Calculated properties

derived from HSE06, and from the study of doping limits (r²SCAN+rVV10, against HSE06's band edges) predicts that AlCuP₂S₆ (R3) has a span between the two doping limits of 0.24 eV. derived from HSE06, and from the study of doping limits (r²SCAN+rVV10, against HSE06's band edges) gives zinc blende magnesium selenide (F4̄3m) a span between the two doping limits of 3.98 eV. derived from HSE06, and from the study of doping limits (r²SCAN+rVV10, against HSE06's band edges) predicts that SnIn₂ZnP₄ (I4̄) has a span between the two doping limits of 0.96 eV. derived from HSE06, and from the study of doping limits (r²SCAN, against HSE06's band edges) gives Zn₂BaO₃ (Immm) a span between the two doping limits of 2.19 eV.